ordered SnS₀.₇₅Se₁.₂₅ [Cm, no. 8], under biaxial strain of +2% in the (100) plane / SevenNet-l3i5+D3(BJ) (machine-learned potential) / E(ε) − E(0): 6.200 meV per atom / average in-plane normal stress (+ tensile, − compressive): 1.898 GPa
ordered HfRuAs₀.₅P₀.₅ [P6̄, no. 174], under biaxial strain of -1% in the (0001) plane / SevenNet-0 (machine-learned potential) / E(ε) − E(0): 1.591 meV per atom / average in-plane normal stress (+ tensile, − compressive): -1.609 GPa
GeSi2 [P3m1], -1.6% biaxial strain in the (11-20) plane / Tersoff (force field) / E(ε) − E(0): 6.660 meV per atom / average in-plane normal stress (+ tensile, − compressive): -3.261 GPa
TiCrC₂ [R3̄m, no. 166], under biaxial strain of -1.6% in the (0001) plane / PET-MAD-S 1.6 (machine-learned potential) / E(ε) − E(0): 8.080 meV per atom / average in-plane normal stress (+ tensile, − compressive): -8.947 GPa
beta-Si3N4 [P63/m], +1.2% uniaxial strain along [11-20] / PET-OMat-S (machine-learned potential) / E(ε) − E(0): 1.488 meV per atom / uniaxial stress (tension positive): 3.785 GPa
ordered Ba₀.₅Sr₀.₅TiO₃ [P4mm, no. 99], uniaxial strain ε = +1.2% along [100] / r²SCAN+D3(BJ) / E(ε) − E(0): 1.413 meV per atom / uniaxial stress (tension positive): 3.034 GPa
In₃Al₄P₃As₄ [R3m, no. 160], under biaxial strain of +1.6% in the (0001) plane / PET-OMAD-S+D3(BJ) (machine-learned potential) / E(ε) − E(0): 5.260 meV per atom / average in-plane normal stress (+ tensile, − compressive): 2.220 GPa
Sn₂GeTe₃ [P3̄m1, no. 164], [11̄00] axis strained by +2.4%, remaining dimensions unchanged / PBEsol / E(ε) − E(0): 3.912 meV per atom / uniaxial stress (tension positive): 1.803 GPa